Computed values

HSE06 hybrid DFT predicts that germanium ad-atom on a single freestanding sheet of 2H-phase MoTe<sub>2</sub> (remark: such sites, shapes and spins missed their lab check) has a Δz of Ge above the outermost atomic plane (q = +1) of 2.09 angstrom, a Bader charge of Ge for the defect in charge state +1 of 0.41 e, a total magnetic moment (spin only) in charge state 0 of 2 Bohr magnetons, a distance from Ge to the nearest Te atom, charge state q = 0 of 2.63 angstrom, a Δz of Ge above the outermost atomic plane (q = 0) of 2.56 angstrom and a Bader charge of Ge for the defect in charge state 0 of 0.07 e.